## Zr2GaP (P21/m)
r2SCAN meta-GGA results
ΔE_f: -1.04 eV/atom

## Ba2InSi (Amm2)
r2SCAN meta-GGA results
ΔE_f: -0.50 eV/atom

## monoclinic Li3CeBr6 (C2)
r²SCAN+U results
ΔE_f: -1.91 eV/atom

## Sr2ZnIn (Fm-3m)
r2SCAN meta-GGA results
ΔE_f: -0.35 eV/atom

## orthorhombic RbTiBr5 (Imm2)
r²SCAN+rVV10 results
ΔE_f: -1.46 eV/atom

## triclinic Bi2CuF12 (P-1)
r²SCAN+U+rVV10 results
ΔE_f: -1.97 eV/atom

## monoclinic Cu2C2N3H2Br2 (C2/c)
r2SCAN meta-GGA results
ΔE_f: -0.11 eV/atom

## triclinic C22H26F6N6O8PtS2 (P-1)
r²SCAN+rVV10 results
ΔE_f: -0.45 eV/atom

## Sc3Ni20P6 (Fm-3m)
r2SCAN meta-GGA results
ΔE_f: -0.61 eV/atom

## monoclinic Sc2MgPd2Zn2 (C2/m)
r2SCAN meta-GGA results
ΔE_f: -0.61 eV/atom

## orthorhombic NbCrB2 (Amm2)
r2SCAN meta-GGA results
ΔE_f: -0.54 eV/atom

## monoclinic BaInBrCl2 (P21/m)
r²SCAN+rVV10 results
ΔE_f: -2.00 eV/atom

## monoclinic ZrH2Cl6 (C2/c)
r²SCAN+rVV10 results
ΔE_f: -1.47 eV/atom

## tetragonal RhAl8 (I4/mmm)
r2SCAN meta-GGA results
ΔE_f: -0.23 eV/atom

## monoclinic NaPb2LaSe4 (P2/m)
r²SCAN+rVV10 results
ΔE_f: -1.31 eV/atom

## K2H(BH4) (Imm2)
r2SCAN meta-GGA results
ΔE_f: -0.36 eV/atom